Calculated properties

At the TASK level, barium fluorosilicate in Fm3̄m shows a calculated band gap of 10.6 eV. In experiments on BiO2 (C2/c), the optical gap is 2.0 eV (monoclinic, powder, UV-Vis diffuse reflectance). According to HSE06, BiO2 in C2/c (remark: doubtful: this method may have relaxed the cell to another structure than the given one) has a calculated band gap of 2.5 eV.